Calculated properties

## KInCl2F2 (Cmcm)
r2SCAN results
volume: 23.3 Å³ per atom

## Ta$_{2}$Zn$_{2}$Mg$_{2}$O$_{9}$ (P-3c1, #165)
r2SCAN+rVV10 results
volume: 10.7 Å³ per atom

## CuAsTe$_{2}$ (P6$_{3}$mc, #186)
PBE results
volume: 26.3 Å³ per atom

## CuLaLi$_{2}$ (Cmcm, #63)
r2SCAN results
volume: 22.0 Å³ per atom

## GeNb$_{3}$Se$_{3}$ (P6$_{3}$/m, #176)
PBEsol results
volume: 21.4 Å³ per atom

## Ta$_{2}$ScB$_{4}$C (R-3m, #166)
PBEsol results
volume: 9.7 Å³ per atom

## WCa$_{2}$O$_{5}$ (P2$_{1}$/c, #14)
HSE06 results
volume: 12.5 Å³ per atom

## Au$_{5}$Mg$_{4}$LiGe$_{5}$ (I-4, #82)
PBEsol results
volume: 19.3 Å³ per atom